First-principles data

- bare Cu(111) slab, surface Cu atom (bonded to 9 Cu, and to C of the adsorbate; 0.1 Å above the adsorbate-free surface's top heavy atom; one of 6 alike) beside reacted InMe3 (split into CH3In (on Cu) and 2 × CH3 (on Cu)), adsorbate coverage of 1.14 per nm²: RPBE ΔSCF on r²SCAN+rVV10 geometries (remark: its lab check passed, but had no case like this; other products may be lower) E_B(Cu 2p3/2) (E_F = 0, calibrated to one experimental line) 932.64 eV, Cu 2p3/2 chemical shift referenced to the substrate's own Cu 2p3/2 line -0.17 eV